DFT results

When cubic Sn3Y is calculated with r2SCAN + Boltzmann transport (remark: this method missed its lab check; the phonons aren't converged), the resistivity due to electron-phonon scattering at 295 K is 28.0 uOhm cm and the resistivity due to electron-phonon scattering at 373 K is 35.2 uOhm cm.
When alpha-BMo is calculated with r2SCAN + Boltzmann transport (remark: this method missed its lab check), the phonon-limited electrical resistivity along a at 295 K is 12.0 uOhm cm, the ρph along the c axis at 295 K is 16.2 uOhm cm and the average electrical resistivity over crystal directions at 295 K, phonon scattering only is 13.1 uOhm cm.